| crystal | system | theory | remark | result |
|---|---|---|---|---|
| amorphous SiO₂ surface with OH at an areal density of 4.1 nm⁻² | N atom (in C8H26N4Zr; bonded to 2 C and Zr; one of 2 alike) of reacted Zr(NMe2)4 (turned into C8H26N4Zr (with H2 from the slab, on O)), surface coverage 0.69 nm⁻² | r²SCAN on r²SCAN+rVV10 geometries | one small patch, and a learned potential made the glass; the surface is metastable, as it has a lower form; other products may be lower | ground-state Bader charge of N -1.30 e; Bader charge of N with the core hole (hole charge included) -1.22 e; screening electrons gained by the adsorbate with the core hole (Bader count, which overstates charge transfer) 0.13 |
| (0001)-oriented hexagonal La₂O₃ with a hydroxylated surface carrying 10.0 OH sites per nm² | N atom (in C9H17N2Zr; bonded to 2 C and Zr; accepting an H bond from O; one of 2 alike) of the adsorbed product of the step O-H* + ZrCp(NMe2)3 → O-Zr(C5H5)(NMe2)2* + HNMe2, surface coverage 0.83 nm⁻² | r²SCAN on r²SCAN+rVV10 geometries | one of several forms of this termination; the surface is metastable, as it has a lower form; the product may have lower forms | ground-state Bader charge of N -1.27 e; range of initial-state N 1s core-level shifts among like atoms (max − min) 0.22 eV |